Calculated properties

Task: estimate the DFT (r2SCAN) result for a (100) film of PdAu2Sn6 (about 10 Å thick (on the ordered crystal's own axes), with In for the outermost Sn).
Answer: work function 4.32 eV

Task: estimate the DFT-PBEsol result for the (100) surface of CsCuF3 in I4/mcm (9.7 Å film).
Answer: work function 5.80 eV

Q: What does DFT (LDA) give for a (110)-oriented slab of GaZn2Au (t ≈ 7 Å, outermost Au atoms replaced with Hf)?
A: The work function is 4.04 eV.

Task: estimate the r²SCAN+rVV10 result for the YLa4Se5 (110) surface in No. 139 (thickness t = 11.9 Å).
Answer: work function 2.50 eV

Q: What does hybrid DFT (HSE06) give for the AlMnSi (001) surface in No. 129 (thickness t = 22.8 Å) (remark: doubtful)?
A: The work function is 4.53 eV.

Q: What does DFT-PBEsol give for the MoV2Nb (110) surface in No. 123 (thickness t = 4.3 Å)?
A: The work function is 4.58 eV.

Q: What does DFT (r2SCAN) give for the RhBaGe3 (100) surface in No. 107 (thickness t = 9.0 Å)?
A: The work function is 3.49 eV.

Q: What does DFT (r2SCAN) give for the Ga5Co2Sr (100) surface in No. 71 (thickness t = 5.9 Å)?
A: The work function is 3.91 eV.

Q: What does DFT (LDA) give for a (10-10)-oriented slab of HfNbCSn (t ≈ 8 Å, outermost Sn atoms replaced with Ge)?
A: The work function is 4.01 eV.

Q: What does hybrid DFT (HSE06) give for the Co4Mn (110) surface in No. 87 (thickness t = 11.6 Å)?
A: The work function is 4.28 eV.

Q: What does DFT (r2SCAN) give for the Sc3Te4 (110) surface in No. 12 (thickness t = 3.9 Å)?
A: The work function is 3.98 eV.

Task: estimate the DFT-PBEsol result for a (101)-oriented slab of CuNb2 (~8 Å thick).
Answer: work function 4.25 eV

Q: What does DFT (r2SCAN) give for the Zn6IrCa2 (0001) surface in No. 164 (thickness t = 17.9 Å)?
A: The work function is 4.09 eV.

Q: What does r²SCAN+SOC give for the WVTi (100) surface in No. 129 (thickness t = 6.2 Å)?
A: The work function is 3.75 eV.

Task: estimate the DFT-PBEsol result for a neutral antimony monovacancy (VSb) in a sheet of SbTeCl (36-site supercell) (remark: doubtful).
Answer: work function 5.20 eV

Q: What does DFT (r2SCAN) give for a neutral sulfur monovacancy (VS) in a sheet of RuS (36-site supercell)?
A: The work function is 4.99 eV.